With revTPSS, we obtain for InNbO4 (P2/c) (remark: doubtful) a harmonic average of the effective mass of holes over crystal directions of 1.933 m₀.

With r²SCAN, we obtain for Tl₃SeO₄F (I4/mcm, No. 140) a harmonic average of the effective mass of holes over crystal directions of 0.873 m₀.

Calculations on Al₇Sb₅As₂ (R3m, No. 160) with GGA-PBEsol yield a harmonic average of the effective mass of holes over crystal directions of 0.215 m₀.

With rVV10, we obtain for C4H12I4N2 (P-1) a harmonic average of the effective mass of holes over crystal directions of 1.360 m₀.